Simulation summary

| crystal | symmetry | system | method | remark | result |
|---|---|---|---|---|---|
| Ag | Fm-3m | Al substituting for Ag at the (111) coherent twin boundary | r²SCAN (VASP) | not checked against measurements | segregation energy (on the site nearest the fault plane, negative if bound) -0.020 eV |
| single Bi adatom at a close-packed step on the Ir(100) surface | - | - | transition-state theory on r²SCAN+rVV10 | this method missed its lab check on barriers | rate per path of descending the step by a hop (25 °C) 3.8e-10 s⁻¹; rate per path of descending the step by a hop (100 °C) 8.7e-06 s⁻¹; rate per path of descending the step by a hop (250 °C) 0.80 s⁻¹; rate per path of descending the step by a hop (400 °C) 450 s⁻¹ |
| argutite (GeO$_{2}$) | - | Si$_\text{Ge}$-Ga$_\text{Ge}$ complex, charge -1, C2v symmetry, atom: the defect's Si, with 6 O as neighbours | HSE06 at r²SCAN's lattice | - | single-atom (Einstein) wavenumber (stiffest axis, with all other atoms held) 582 cm-1 |
| reaction Mo(CH2CHCH2)Cp(CO)2* → Mo(CH2CCH2)Cp(CO)2* + H* on Mo(321) precovered with 6.6 CO per nm² | - | 1.67 nm² surface supercell | harmonic transition-state theory on optB88-vdW//rev-vdW-DF2 | the same calculation in rev-vdW-DF2 missed its lab check on clean surfaces' barriers; the barrier may be far too high, as the path may not begin at the reactant's lowest pose; any barrier to entering the layer is left out; may be too fast, as any rise to the separated fragments isn't counted | log10 of the reaction probability per collision from the gas (300 °C, if the layer doesn't block it) 0.0 |